* CsTlBr2 (R-3m): r²SCAN+rVV10 average net Bader charge per Cs atom 0.83 e, average net Bader charge per Tl atom 0.68 e, average net Bader charge per Br atom -0.75 e